Computed values

Within LDA, an atomically thin sheet of PbTiPBr (remark: doubtful: it includes the strain energy of another functional's geometry) is found to have a formation energy from the elements of -0.67 eV per atom.